Calculated properties

Q: What does r²SCAN+rVV10 give for the reaction P=O + H2 → P(H)-OH of one molecule with one P=O bond in borophosphosilicate glass with three B and two P to 14 Si (modelled as Si28B6P4O75) (at one 1.45 Å bond picked for a low product, with the attacked P bonded to 4 O, and the double bond's O to 1 P) (remark: the glass is a bond-switching model; other bonds change too)?
A: The ZPE correction to the TS energy (relative to the gas-phase molecule and the empty glass) is 0.14 eV.

Task: estimate the optB88-vdW//rev-vdW-DF2 result for SiI2 adsorbed on Si-terminated Mo3Si(110) precovered with 4.4 Cl per nm² (1.35 nm² cell) (remark: the same calculation in rev-vdW-DF2 missed its lab check on clean surfaces; an adsorbed state may be short-lived).
Answer: change in adsorbate binding energy from the clean surface (positive = weakened, negative = strengthened) 0.03 eV

Q: What does HSE06 on r²SCAN geometries give for a Ga atom (bonded to 4 O at 1.84 to 1.88 Å) in amorphous gallium-zinc oxide (1:1 Ga:Zn) (quenched, defect-free, sample ID 4) (remark: such values missed their lab check; a learned potential made the glass)?
A: The gallium-71 quadrupolar coupling C_Q is 15.7 MHz.

Q: What does B2GP-PLYP-D3(BJ)//ωB97X-D3(BJ) give for the gas-phase dissociative ionization e⁻ + SbCl3(PMe3) → SbCl2(PMe3)⁺ + Cl + 2 e⁻ (remark: not checked against measurements)?
A: The thermochemical onset at 0 K is 9.12 eV.

Q: What does RPBE on r²SCAN+rVV10 geometries give for a ferroelectric Pca2_1 Hf<sub>0.5</sub>Zr<sub>0.5</sub>O<sub>2</sub>(001) film sandwiched between Ti-terminated TiN(111) electrodes under short-circuit conditions (8 cation planes thick, ordered alloy, rock-salt TiN strained to fit the film, abrupt single-domain model, polarization counted from cubic fluorite, with 1/2 O added and 1/2 H added for each outermost cation at its top interface, polarized toward the top interface) (remark: not checked against measurements)?
A: The E<sub>z</sub> in the film (+z along the out-of-plane polarization) is 0.5 MV/cm.

Task: estimate the r2SCAN result for arsenic incorporated on the tellurium sublattice in cubic zinc telluride (in the q = -1 charge state).
Answer: As off-centering distance d<sub>off</sub> 0.00 Å

Task: estimate the r²SCAN+rVV10 on rev-vdW-DF2 geometries result for an ordered monolayer of the thiol C6H6S (R-SH → RS* + H*, R = phenyl, H* on a surface anion) on bare AlN(10-10) (remark: this kind of calculation missed its lab check).
Answer: surface coverage that minimizes the energy per molecule (out of 2.59, 3.24 and 4.32) 2.59 molecules/nm²

Q: What does LDA on PBEsol geometries give for Ru<sub>36</sub>W<sub>24</sub>C<sub>40</sub> as a non-crystalline solid (prepared by the melt-quenching technique) (remark: some light atoms bonded to each other; not fully relaxed; a learned potential made the glass)?
A: The N(E<sub>F</sub>) is 0.51 states/(eV atom).